Calculations on the (0001) surface plane of rhombohedral Nb2WMo2 (R-3m) (4.6 Å film) with GGA-PBE (remark: doubtful: it includes the strain energy of another functional's geometry) yield a surface energy γ of 3.14 J m-2.

With DFT-LDA, we obtain for the (11-20) surface plane of rhombohedral AlVC2 (R3m) (9.8 Å film) (remark: doubtful: it includes the strain energy of another functional's geometry) a surface energy γ of 2.30 J m-2.